First-principles data

Crystal  Space group  System  Method  Remark  Result
HgTl2Se2  Pbam  -  r²SCAN  -  electron effective mass m* 0.31 m_0
Al6CuTi  Cmmm  -  r²SCAN  -  lattice constant a 5.553 angstrom; b 8.125 angstrom; unit cell dimension c 5.427 angstrom
ZrCaO3  -  (010)-cut slab, thickness t ≈ 10 Å (ordered-cell indices), Zn substitution at the outermost Ca sites  r²SCAN  -  E_vac − E_VBM 6.19 eV
L12 InPt3  -  Sb dopant on a Pt site, 1 out of 24  OFR2  -  DOS within ~0.4 eV of E_F 0.473 states/eV per atom
GaZnAg3Mg  P21/m  -  r²SCAN  -  closest atom–atom distance 2.701 angstrom
Sr2CuGa  R3m  (11-20) surface, 6.5 Å film  r²SCAN  -  average nearest-neighbor distance 2.777 angstrom; film thickness (nucleus to nucleus) 4.327 angstrom; closest atom–atom distance 2.403 angstrom
Al4Pt2TaTi  Pmm2  -  PET-OMat-S (machine-learned potential)  -  volume per atom 15.7 Å³/atom
Ga5InN2As4  Pm  Sb dopant on an As site (site 3 of 4), 1 out of 8  PBEsol+D3(BJ)  -  calculated HOMO-LUMO gap 0.000 eV
SO3  P21/c  Se dopant on a S site, 1 out of 8  GGA-PBEsol  -  calculated max. energy gap near E_F 3.568 eV; calculated HOMO-LUMO gap 3.568 eV
monoclinic Co2NiSe4  -  (001) surface plane, slab thickness = 15.8 Å  GGA-PBEsol  -  surface energy σ 1.31 J/m^2
NbHfAlO6  P42nm  (100) surface plane, slab thickness = 9.3 Å  HISS+SOC  doubtful: it includes the strain energy of another functional's geometry  surface energy σ 1.30 J/m^2
Au6PdMg  I4/mmm  -  EAM (force field)  without LO-TO splitting  ω_max(Γ) 307 cm^-1
Y4AuCu2Zn  R-3m  (10-10) surface, 7.1 Å film  r²SCAN  -  average nearest-neighbor distance 2.898 angstrom; film thickness (nucleus to nucleus) 5.659 angstrom; closest atom–atom distance 2.758 angstrom
AlIn2P3  Cmc21  (010) surface plane, slab thickness = 10.5 Å  HSE  -  average nearest-neighbor distance 2.435 angstrom; film thickness (nucleus to nucleus) 8.800 angstrom; closest atom–atom distance 2.389 angstrom
SnWS3Se  Imm2  (110) surface plane, slab thickness = 5.1 Å  LDA  -  work function φ 5.27 eV
SnGeTe2  Cm  neutral Te vacancy (site 6 of 8), vs. pure elements, 48 atoms/cell  r²SCAN  -  E_f 2.41 eV